{"formula": "ordered W0.5Mo0.5O3", "case": "two-dimensional structure", "xc": "HSE06", "calculated E_g (direct) [eV]": 3.489}